DFT results

## Sc₃Mn₂IrSn₃ in Amm2, no. 38
BLYP results
density of states within about 0.4 eV of the Fermi level: 0.791 states/eV per atom
spin polarisation near the Fermi level: -29.17 %
largest spin moment on one atom: 3.269 μB

## FePtPd₂Ni₄ in Pmmm, no. 47
r2SCAN results
density of states within about 0.4 eV of the Fermi level: 0.905 states/eV per atom
spin polarisation near the Fermi level: -64.65 %
largest spin moment on one atom: 3.321 μB

## Zr₂CuSi₄ in Cmcm, no. 63
HSEsol results
density of states within about 0.4 eV of the Fermi level: 0.217 states/eV per atom

## CrRu8 in I4/mmm
AM05 results
density of states within about 0.4 eV of the Fermi level: 1.151 states/eV per atom